Calculated properties

formula  symmetry  theory  result
Ca4Y3S8  C2/m  r2SCAN  states at the Fermi level per eV per atom of its element (Ca 3d) 0.14; states at the Fermi level per eV per atom of its element (Y 4d) 0.54; states at the Fermi level per eV per atom of its element (S 3p) 0.019
Nb3Mn2Ru  P4/mmm  r2SCAN  absorption of a small sphere in water (400 to 700 nm) 7.4 μm²/μm³; absorption of a small sphere in water (700 to 1350 nm) 3.3 μm²/μm³
K2NaSnAs2  Ibam  r2SCAN+rVV10  quadrupole coupling size (As) 129 MHz; highest NQR line (As) 71.8 MHz
CsTl2AgCl4  Cmcm  r2SCAN+rVV10  electron mass (along c) 0.47 m_e; electron mass (along a) 0.72 m_e; electron mass (along b) 7.1 m_e
C30H46  P-1  r2SCAN+rVV10  elastic constant (C45) 0.2 GPa; elastic constant (C46) -2.0 GPa; elastic constant (C56) -0.9 GPa
HfCuSi  Pnma  r2SCAN  resistivity times mean free path along worst axis 23.2 ×10⁻¹⁶ Ω m²
C10H8CdClN3S  P-1  r2SCAN+rVV10  bulk over shear modulus 3.07; longitudinal sound speed 3.41 km/s; transverse sound speed 1.62 km/s; mean sound speed 1.83 km/s; Debye temperature 241 K; minimum lattice thermal conductivity 0.73 W/(m K)
CrRe2O8  C2/m  r2SCAN+U+rVV10  nearest neighbours (Re–O) 1.73 Å; nearest neighbours (Cr–O) 1.99 Å